Formula; Symmetry; Theory; Result
NaBaPO₄; P3m1; r²SCAN shifted to the HSE06 gap; "refractive index at long wavelengths 1.66; electronic permittivity 2.76; refractive index at 589 nm 1.67; birefringence at long wavelengths 0.021; birefringence at 589 nm 0.022; Abbe number 67"
NiC₆N₂H₄Br₂; Pmc2₁; r²SCAN+rVV10; "mean Bader basin volume (Ni) 10.2 Å³; mean Bader basin volume (C) 10.6 Å³; mean Bader basin volume (N) 15.4 Å³; mean Bader basin volume (H) 5.8 Å³; mean Bader basin volume (Br) 35.0 Å³"
SrLa₅Se₆; C2/m; r²SCAN+rVV10; "permittivity at 633 nm (ε1) 0.23; permittivity at 633 nm (ε2) 2.9"
CaZn11Ge; C2/m; DFT-r2SCAN; energy of formation -0.10 eV per atom